First-principles data

Pb9TiO11 in P4, -1.5% (001) biaxial strain by PBE+D3(BJ) => a-axis length 8.943 Å, unit cell dimension c 4.888 Å, density ρ 8.872 g/cc, avg. NN distance r_NN 2.199 Å, shortest Pb–neighbor distance in the first coordination shell 2.309 Å, maximum distance from Pb to its first-shell neighbors 2.412 Å